Calculated properties

Task: estimate the HSE06 result for a defect pair of yttrium incorporated on the hafnium sublattice and interstitial hydrogen in monoclinic HfO<sub>2</sub> (space group P2<sub>1</sub>/c, #14) (charge -1, spin 1/2, about C1 symmetry, nucleus: Hf with 7 O at 2.07 to 2.25 Å, 3.19 Å from the atom with the most spin) (remark: hardly checked against measurements for such a metal; this charge is never the stable one; the orbital term is left out, and may be large; the isotropic part lacks core polarization).
Answer: ¹⁷⁷Hf HFC principal value A<sub>ii</sub> (lowest in magnitude) -6.82 MHz, ¹⁷⁷Hf A-tensor eigenvalue of intermediate magnitude -23.2 MHz and ¹⁷⁷Hf principal hyperfine coupling constant (largest in magnitude) -25.9 MHz